Crystal & Symmetry & Theory & Remark & Result \\
\hline
HfNbRuCu & Pmmm & DFT-r2SCAN & - & D$_{calc}$ 11.22 g cm⁻³; mean nearest-neighbour (NN) spacing 2.737 Å; a 3.148 Å; b-axis lattice constant 4.477 Å; unit-cell edge length c 4.577 Å; average nearest-neighbor distance at the 12-coordinate Hf site 2.896 Å \\
CuSc4AlTe8 & P-42m & DFT-HSE06 & - & D$_{calc}$ 4.292 g cm⁻³; mean nearest-neighbour (NN) spacing 2.670 Å; a 6.381 Å; unit-cell edge length c 12.27 Å; average nearest-neighbor distance at the 4-coordinate Sc site 2.798 Å \\
CSi$_7$ & Cm & DFT-r2SCAN & - & D$_{calc}$ 2.498 g cm⁻³; mean nearest-neighbour (NN) spacing 2.135 Å; a 12.15 Å; b-axis lattice constant 3.644 Å; unit-cell edge length c 6.363 Å; lattice angle β of the conventional cell 100.1 deg \\
Hf$_3$C$_2$N & P$\bar{3}$m1 & DFT-r2SCAN & - & D$_{calc}$ 12.99 g cm⁻³; mean nearest-neighbour (NN) spacing 2.281 Å; a 3.258 Å; unit-cell edge length c 7.978 Å; average nearest-neighbor distance at the 6-coordinate Hf site 2.304 Å \\
LuCdPO & R$\bar{3}$m & DFT-r2SCAN & - & D$_{calc}$ 7.854 g cm⁻³; mean nearest-neighbour (NN) spacing 2.327 Å; a 3.982 Å; unit-cell edge length c 30.89 Å; average nearest-neighbor distance at the 7-coordinate Cd site 2.778 Å \\
RbAgO$_2$ & Pmmm & DFT-HSE06 & - & D$_{calc}$ 5.289 g cm⁻³; mean nearest-neighbour (NN) spacing 2.250 Å; a 3.031 Å; b-axis lattice constant 3.867 Å; unit-cell edge length c 6.036 Å; average nearest-neighbor distance at the 10-coordinate Rb site 3.001 Å \\
Na$_2$HgSnSe$_3$S & P1 & DFT-PBEsol & - & D$_{calc}$ 4.483 g cm⁻³; mean nearest-neighbour (NN) spacing 2.562 Å; a 6.622 Å; b-axis lattice constant 6.688 Å; unit-cell edge length c 7.032 Å; mean Se–neighbor distance (4 nearest neighbors) 2.741 Å \\
MnFe$_2$Ga & Fm$\bar{3}$m & DFT-PBEsol & not the ground state & D$_{calc}$ 8.880 g cm⁻³; mean nearest-neighbour (NN) spacing 2.430 Å; a 5.612 Å; average nearest-neighbor distance at the 8-coordinate Ga site 2.430 Å \\